DFT results

CrF3 (Pnma, No. 62) was studied in r2SCAN+U with spin-orbit coupling, where its magnetic canting angle θ equals 2.92 ° and its weak ferromagnetic component of the moment per magnetic ion equals 0.150 μ_B.